compound; symmetry; theory; result
CdP2; P63/mmc; Boltzmann transport at a constant relaxation time (r²SCAN's bands fitted to HSE06's, with spin-orbit coupling); "S (undoped, T = 600 K) -26 μV K⁻¹; inertial (conductivity) effective mass at 10²¹ electrons/cm³ and 600 K 0.16 m₀; S (n-type, 10²¹ cm⁻³, 600 K, constant τ) -46 μV K⁻¹; m*_cond (p = 10²¹ cm⁻³, T = 600 K) 0.26 m₀; p-type Seebeck coefficient S (CRTA, p = 10²¹ cm⁻³, T = 600 K) 36.1 μV K⁻¹; Fermi surface complexity factor at an electron concentration of 10²¹ cm⁻³ and 600 K 14.7"
Nb3P2; P4/m; r²SCAN+rVV10; "a-axis plasma energy ħω_p 2.94 eV; plasma frequency along the b axis 2.94 eV; intraband plasma frequency for c-axis polarisation 2.52 eV; largest plasma energy ħω_p along any direction 2.94 eV"
Bi2Sc4O9; P1; r²SCANh; average volume per atom 14.4 Å^3/atom
Nd3Au3Bi4; I-43d; r²SCAN+rVV10; "shear elastic modulus 40 GPa; Young's modulus (Y) 102 GPa"